Computed values

Hf2SnS2Se4 [P3m1], +3% biaxial strain in the (0001) plane / optB86b-vdW / volume: 25.4 A^3/atom